Computed values

formula	space group	case	functional	remark	substitution energy [eV]
ZrTiAu6	C2/m	Hf substituting for Zr, 1 in 4	r2SCAN+SOC	doubtful: it includes the strain energy of another functional's geometry	0.17